Ca3 N1 P2 Y1 [Immm] (on the lattice of Ca3LaNP2) was studied in TASK, where its calculated min. direct gap equals 1.944 eV.

Within DFT (r2SCAN), In4Ga2AlP7 [R3m] (+0.5% uniaxial strain along [1-100]) is found to have a hole effective mass (harmonic mean over directions) of 0.235 m_e, a strain energy of 0.179 meV atom⁻¹ and a longitudinal stress in uniaxial tension (+) or compression (−) of 0.528 GPa.

Within PET-OMat-S (machine-learned potential), Co4Ni [Immm] (+1% biaxial strain in the (100) plane) is found to have a V/N of 11.0 Å³/atom.

Ga1 Gd4 Hg2 Pt1 [Pmmm] was studied in DFT (PBEsol), where its DOS within ~0.2 eV of EF equals 0.863 states/eV per atom, its spin polarisation of the electronic states near the Fermi level equals 0.74 % and its highest spin moment of any atom equals 7.019 Bohr magnetons.

V8Ru3Pd [P4/mmm] was studied in DFT (PBEsol), where its ΔEf equals -0.24 eV/atom.

Within DFT (r2SCAN), Ba5 Hf4 O13 [I4/mmm] (+2% uniaxial strain along [001]) is found to have a mean transverse normal strain of -0.383 %.

In1 La4 S1 Te2 [I4/mmm] was studied in DFT (PBEsol), where its V/N equals 31.0 Å³/atom.

Cu2 S1 Se3 Sn1 Zn1 [P1] (-1.5% uniaxial strain along [001]) was studied in r²SCAN0, where its calculated band gap equals 1.78 eV. Measurements on Cu2ZnSn(S0.25Se0.75)4 (alloy, kesterite, I-4) find an optical gap of 1.1 eV (film, solar cell absorber, S/(S+Se) ratio by EDS, external quantum efficiency).

Ca2 Cu1 F8 [C2/m] (+3% biaxial strain in the (010) plane, other dimensions held) was studied in PBEsol+DMFT, where its calculated band gap equals 0.00 eV.

Pt7 Ti1 [P6̄m2] was studied in vdW-DF2, where its DOS within ~0.2 eV of EF equals 1.183 states/eV per atom.

HfSn2S6 [P-31m] was studied in rev-vdW-DF2, where its compression modulus equals 33 GPa.

Cd1 Ge1 Mg1 [F4̄3m] was studied in DFT (PBEsol), where its ΔEf equals -0.11 eV/atom.

PdTe2Br6 [P-1] (at 8 GPa) was studied in r²SCAN+D3(BJ), where its calculated band gap equals 0.91 eV.

Lu1 Mo1 O4 [C2/c] was studied in vdW-DF, where its magnetic moment per atom equals 0.17 μB per atom.

Hf3 Pd2 Sn3 [P6̄2m] was studied in rev-vdW-DF2, where its DOS within ~0.2 eV of EF equals 0.541 states/eV per atom.

Co6 Nb4 Ta3 [R3̄m] (-0.75% biaxial strain in the (0001) plane) was studied in DFT (PBEsol), where its calculated band gap equals 0.00 eV.

Within SevenNet-l3i5 (machine-learned potential), Ir2 Nb5 Ta1 [P4̄m2] is found to have a ΔEf of -0.40 eV/atom.

Cu1 Nb13 O33 [C2/m] (+4.5% biaxial strain in the (100) plane) was studied in hybrid DFT (HSE06), where its calculated band gap equals 2.12 eV.

Within EAM (force field), Mo1 Ti4 [I4/m] (+1.5% uniaxial strain along [100]) is found to have a strain energy of 0.953 meV atom⁻¹ and a longitudinal stress in uniaxial tension (+) or compression (−) of 1.153 GPa.

PrAgAl3 [I4mm] (+1.5% biaxial strain in the (100) plane, other dimensions held) was studied in hybrid DFT (HSE06), where its magnetic moment per atom equals 0.42 μB per atom.

tetrataenite (NiFe) (+2.25% uniaxial strain along [110], other dimensions held) was studied in DFT (PBEsol), where its lowest optical-branch frequency at the BZ center (negative for an imaginary mode) equals 202.5 1/cm.

Within mBJ, CuMoO4 [Cmcm] is found to have a magnetic moment per atom of 0.17 μB per atom.

Mg6 S8 Ti1 [Fm3̄m] was studied in SevenNet-l3i5 (machine-learned potential), where its compression modulus equals 62 GPa.

Cr1 O4 Zn2 [C2/c] was studied in DFT (PBEsol), where its hole effective mass (harmonic mean over directions) equals 1.842 m_e and its highest spin moment of any atom equals 1.748 Bohr magnetons.